Simulation summary

| Compound | Space group | System | Theory | N(E) within ~0.4 eV of E$_F$ [states/eV per atom] |
|---|---|---|---|---|
| Sc$_2$Y$_2$Si$_3$ | P$\bar{6}$m2 | point defect V$_{Y}$ (q = 0) (3-fold site), 28 atoms/cell | r²SCAN | 0.505 |